{"compound": "marcasite-type osmium diphosphide", "space_group": "Pnnm, No. 58", "method": "r²SCAN+rVV10", "shear modulus [GPa]": 174, "modulus of elasticity [GPa]": 416}